compound	space group	case	theory	remark	result	measured
Al2Ga3InN6	Pmm2	-	PET-OMAD-S (machine-learned potential)	-	E_f -0.8 eV atom⁻¹	-
Ir3NiSi2	P-4m2	-	r2SCAN meta-GGA	-	atomic volume 14 Å³ per atom	-
CaCl3PZn2	Pm	-	PET-OMAD-S+D3(BJ) (machine-learned potential)	-	lowest zone-centre optic mode frequency (negative when imaginary) 54.77 cm^-1	-
Z-phase CrNNb	-	uniaxial [001] strain of +2%, laterally clamped	r²SCAN+SOC	-	density of states N(E) averaged over approximately EF ± 0.2 eV 0.361 states/eV per atom; energy relative to the unstrained structure 6.499 meV/atom; uniaxial stress (+ tensile, − compressive) 8.938 GPa	-
NPt6Zn2	Fm-3m	fixed Ni6Zn2N cell	r2SCAN meta-GGA	-	mean nearest-neighbour distance 2.017 angstrom; average Pt-site bond length (first coordination sphere) 1.862 angstrom	-
magnesium ditantalate (MgTa2O6)	P4_2/mnm	-	HSE06 hybrid DFT	-	lowest zone-centre optic mode frequency (negative when imaginary) 28.54 cm^-1	-
AlAuIn2O6	P-1	-	r2SCAN meta-GGA	-	lowest zone-centre optic mode frequency (negative when imaginary) 90.71 cm^-1; one-third of the trace of the high-frequency dielectric tensor 5.136; direction-averaged n(0) 2.266	-
K2HgSe	Fm-3m	-	HSE06 hybrid DFT	-	E_f -0.8 eV atom⁻¹	-
lead monoselenide (PbSe)	I4/mmm	-	GW (G0W0@HSE06)	-	theoretical energy band gap 0.8 eV	PbSe (phase not stated): band gap = 0.27 eV (300 K, at L point)
LiSn3Ti6Zn2	C2/m	-	r2SCAN meta-GGA	-	theoretical energy band gap 0.0 eV	-
Cu2InPd4Sn	Cmmm	-	SevenNet-0 (machine-learned potential)	-	bulk modulus 137 GPa	-
shirokshinite (F2KMg2NaO10Si4)	-	-	B3LYP	-	theoretical lowest direct bandgap 7.346 eV	-
CuPdY2	Fm-3m	-	vdW-DF3-opt2	-	atomic volume 21 Å³ per atom	-
As2O2SeSr2Te2	C2/m	-	MACE-MPA-0 (machine-learned potential)	-	θD from the mean sound velocity 194.2 K	-
ordered AuIn0.5Al1.5	P-4m2	-	HSE06 hybrid DFT	-	lowest zone-centre optic mode frequency (negative when imaginary) 70.39 cm^-1	-
AsTa3	Pm-3n	-	BEEF-vdW	without LO-TO splitting	highest-frequency Γ mode without LO–TO splitting 235 cm^-1	-
ClO6PtRb	P312	-	DFT-LDA	doubtful: it includes the strain energy of another functional's geometry	E_f -0.6 eV atom⁻¹	-
AuLi3	Pm-3m	-	MS-B86bl	doubtful	average electron speed at the Fermi level 7.284 10⁵ m/s	-
Ca2CdNSb	P4/mmm	-	PET-MAD-S 1.6 (machine-learned potential)	-	elastic stiffness constant C44 50.98 GPa; VRH Poisson's ratio 0.222; polycrystalline longitudinal sound velocity 4.916 km s⁻¹; S-wave velocity of the polycrystalline material 2.939 km s⁻¹; θD from the mean sound velocity 348.5 K	-
Ge4Pd3Pt	Pm	-	PET-MAD-S 1.6 (machine-learned potential)	-	polycrystalline shear modulus in the Voigt-Reuss-Hill approximation 50.65 GPa; modulus of elasticity (Hill average) 133.6 GPa; VRH Poisson's ratio 0.319; polycrystalline longitudinal sound velocity 4.307 km s⁻¹; S-wave velocity of the polycrystalline material 2.220 km s⁻¹; θD from the mean sound velocity 292.2 K	-
SiTa	Pnma	uniaxially strained by +0.5% along [001]	DFT (PBEsol)	-	lowest zone-centre optic mode frequency (negative when imaginary) 97.75 cm^-1	-
germanium disulphide (GeS2)	Pna2_1	-	DD-RSH-CAM	-	theoretical lowest direct bandgap 4.146 eV	-
C3Ir2NPt2Sr4	Fmmm	-	LAK	doubtful: it includes the strain energy of another functional's geometry	E_f -0.5 eV atom⁻¹	-
AlBeGaTe4	I-4	+1.6% (001) biaxial strain	HSE06 hybrid DFT	-	atomic volume 29 Å³ per atom	-